Simulation summary

Calculations on tungsten diphosphide (C2/m) with r2SCAN meta-GGA yield an average Bader volume per W atom of 13.1 Å^3 and an average Bader volume per P atom of 15.5 Å^3.
Calculations on Pd8GaAl2 (C2/m) with r2SCAN meta-GGA yield an average Bader volume per Pd atom of 17.1 Å^3, an average Bader volume per Ga atom of 12.2 Å^3 and an average Bader volume per Al atom of 5.9 Å^3.